r2SCAN+rVV10 gives Rb2Ca3Si4Te4O24 (R-3) a heat of formation of -2.13 eV per atom.

r2SCAN+rVV10 gives ZnSiO3 (Pnma) a shear modulus of elasticity of 62 GPa and an E of 158 GPa.

HSE06 hybrid DFT gives BiAs3O6 (P21) a calculated band gap of 3.74 eV.

r2SCAN meta-GGA gives Lu5Ge3 (I4/mcm) a mean atomic volume of 22.9 A^3/atom.

DD-RSH-CAM with spin-orbit coupling predicts that Pt2ThO4 (I41/a) has a calculated band gap of 2.07 eV.

r2SCAN+D4 gives Lu2S3 (R-3m) a density ρ of 6.19 g/cm^3 and a ΔE vs. competing phases of 92 meV atom⁻¹. Experiment gives Lu2S3 (rhombohedral, R-3c) a density of 6.26 g/cm³ (298 K).

HSEsol gives TlCu15Ga16Te32 (P1) a mean atomic volume of 27.1 A^3/atom.

r2SCAN meta-GGA predicts that Mn4Fe10Hg3 (P-4m2) has a calculated band gap of 0.00 eV.